When GaCuNiSr in R3m is calculated with r2SCAN meta-GGA, the field gradient Vzz (Ga) is 12.4 ×10²¹ V/m², the field gradient's asymmetry (Ga) is 0.00, the quadrupole coupling size (Ga) is 51.2 MHz and the highest NQR line (Ga) is 25.6 MHz.